{"compound": "Ga₃Cu₂La", "space_group": "P6/mmm", "system": "tin on the gallium site (Sn_Ga), 1 in 18", "method": "r²SCAN", "density of states within about 0.4 eV of the Fermi energy [states/eV per atom]": 0.314}
{"compound": "Pd₈Fe₂Cr (001) surface", "space_group": "C2/m", "system": "11.6 Å film", "method": "rMS-RPBEl", "remark": "not the ground state", "magnetic moment [μB per atom]": 1.1}
{"compound": "GaScO₃", "space_group": "C2/c", "method": "HSE", "computed largest energy gap near the Fermi level [eV]": 5.296, "computed E_LUMO − E_HOMO [eV]": 5.296}
{"compound": "BiMg₈ (101) surface", "space_group": "I4/mmm", "system": "12.1 Å film", "method": "r²SCAN", "specific surface energy [J/m²]": 0.7}
{"compound": "ordered BaSrSi₀.₇₅Ge₀.₂₅", "space_group": "P4̄3m", "method": "PET-MAD-S 1.6 (machine-learned potential)", "ΔHf [eV/atom]": -0.5}
{"compound": "BiCuCa", "space_group": "P6̄2m", "method": "vdW-DF3-opt1", "density of states within about 0.2 eV of the Fermi energy [states/eV per atom]": 0.056}
{"compound": "ZnCuPd₃", "space_group": "Cmcm", "system": "neutral palladium vacancy defect (v_Pd) (site 2 of 3), 30-atom cell, from the pure elements", "method": "GGA-PBEsol", "formation enthalpy [eV]": 1.5}
{"compound": "Al₈Co₄Sc", "space_group": "I4/mmm", "system": "neutral cobalt vacancy defect (v_Co), 26-atom cell, from the pure elements", "method": "GGA-PBEsol", "remark": "doubtful: it relaxed to a cell whose proportions differ from the given one's by over 8%", "formation enthalpy [eV]": 1.8}
{"compound": "NiPtCo₄Fe₄ (010) surface", "space_group": "Amm2", "system": "3.6 Å film", "method": "PET-OMat-S (machine-learned potential)", "specific surface energy [J/m²]": 2.4}
{"compound": "ZnRu₆V₅ (010) surface", "space_group": "Cmmm", "system": "18.9 Å film", "method": "r²SCAN", "specific surface energy [J/m²]": 2.8}
{"compound": "LaLuO3", "space_group": "Pnma", "method": "DD-RSH-CAM", "computed largest energy gap near the Fermi level [eV]": 7.697, "computed E_LUMO − E_HOMO [eV]": 7.697, "experiment": "optical gap = 5.6 eV (perovskite)"}
{"compound": "Al₃MoTi₄", "space_group": "Cm", "system": "neutral molybdenum-on-aluminum antisite (Mo_Al) (next to 4 Al, 2 Mo and 6 Ti), 32-atom cell, from the pure elements", "method": "PET-MAD-S 1.6 (machine-learned potential)", "formation enthalpy [eV]": 0.8}
{"compound": "B2 AlPd", "method": "r²SCAN+SOC", "density of states within about 0.4 eV of the Fermi energy [states/eV per atom]": 0.323}
{"compound": "Bi₂ZnPd₉", "space_group": "P4/mmm", "method": "GGA-PBEsol", "bulk modulus [GPa]": 164}
{"compound": "MgCa₅ (110) surface", "space_group": "P4/mmm", "system": "5.6 Å film", "method": "DFT-LDA", "work function Φ [eV]": 2.6}
{"compound": "Cs2Rb2OBr2", "space_group": "I4/mmm", "system": "F substituting for O, 1 in 5", "method": "r²SCAN", "cell parameter a [Å]": 5.531, "lattice parameter c [Å]": 18.07, "average distance from the impurity site to the 6 nearest atoms [Å]": 2.889, "change in average atomic volume [%]": 1.109}
{"compound": "Sn₂AuSb (112̄0) surface", "space_group": "R3m", "system": "6.2 Å film", "method": "GGA-PBEsol", "specific surface energy [J/m²]": 0.5}
{"compound": "Ni12AlSi3", "space_group": "P4/mmm", "method": "GGA-PBEsol", "ΔHf [eV/atom]": -0.5}
{"compound": "ordered V₂Al₂.₅Ga₀.₅", "space_group": "P1̄", "method": "PET-MAD-S 1.6 (machine-learned potential)", "aggregate shear-wave velocity VS [km/s]": 4.327, "Debye characteristic temperature from elastic data [K]": 586.0}
{"compound": "RhHf₅Sb₂ (101) surface", "space_group": "I4/mcm", "system": "12.2 Å film", "method": "r²SCAN+SOC", "work function Φ [eV]": 3.8}
{"compound": "La₂AsTe (110) surface", "space_group": "P4/mmm", "system": "12.5 Å film", "method": "HSE03", "remark": "doubtful: it includes the strain energy of another functional's geometry", "specific surface energy [J/m²]": 0.4}
{"compound": "Ni₃PtSi₄", "space_group": "P2₁/m", "system": "zinc on the silicon site (Zn_Si) (next to 6 Ni and 2 Si), 1 in 16", "method": "HSE", "ΔE_sub [eV]": 0.3}
{"compound": "Ta₂LaKO₆", "space_group": "Fm3̄m", "system": "calcium on the potassium site (Ca_K), 1 in 4", "method": "PET-OMat-S (machine-learned potential)", "ΔE_sub [eV]": -0.2}
{"compound": "WTaTi (112̄0) surface", "space_group": "P3m1", "system": "9.0 Å film", "method": "HSE12s", "computed band gap [eV]": 0.0}
{"compound": "ZrAuAl", "space_group": "F-43m", "method": "HSE", "cell parameter a [Å]": 6.280, "theoretical density [g/cm^3]": 8.454, "average distance from each atom to its closest neighbor [Å]": 2.719, "average distance between Al and its 4 nearest neighbours [Å]": 2.719}
{"compound": "GaTi₄C₂S (112̄0) surface", "space_group": "P6̄m2", "system": "4.7 Å film", "method": "r²SCAN", "specific surface energy [J/m²]": 2.4}
{"compound": "Ag₅Cu₃Ti", "space_group": "Imm2", "method": "HSE", "magnetic moment [μB per atom]": 0.2}
{"compound": "WTa (010) surface", "space_group": "P1̄", "system": "10.5 Å film", "method": "PET-OMat-S (machine-learned potential)", "specific surface energy [J/m²]": 3.1}
{"compound": "NiPt₂Fe", "space_group": "P4/mmm", "system": "tantalum on the platinum site (Ta_Pt), 1 in 16", "method": "PBEsol+DMFT", "largest local d moment surviving at long times in the paramagnet [μB]": 2.715, "maximum instantaneous local moment of a d shell [μB]": 2.900}
{"compound": "Mg₂Sr₂BaAs₄", "space_group": "C2/m", "method": "GGA-PBEsol", "volume per atom [Å³ per atom]": 27}
{"compound": "La₂AsSe", "space_group": "P4/mmm", "method": "GGA-PBEsol", "C13 [GPa]": 20.29, "C33 [GPa]": 190.8, "C44 [GPa]": 25.04, "Voigt-Reuss-Hill Poisson ratio ν_VRH": 0.267, "speed of sound (longitudinal, polycrystalline) [km/s]": 4.516, "aggregate shear-wave velocity VS [km/s]": 2.546}
{"compound": "MnMg₂O₃", "space_group": "C2/m", "system": "calcium on the magnesium site (Ca_Mg), 1 in 8", "method": "r²SCAN", "cell parameter a [Å]": 5.285, "lattice constant b [Å]": 3.069, "lattice parameter c [Å]": 7.547, "average distance from the impurity site to the 6 nearest atoms [Å]": 2.242, "change in average atomic volume [%]": 4.038}